hexagonal AuGaO2 [P63/mmc], (10-10) slab, against: TiO2 | band alignment (HSE06, as a correction to r2SCAN+rVV10) | ΔEc vs rutile TiO2 (HSE06, most stable face) 0.48 eV | HSE06 hole injection barrier from rutile TiO2 -2.81 eV | lowest energy barrier for charge injection from rutile-phase TiO2 with the HSE06 hybrid functional -2.81 eV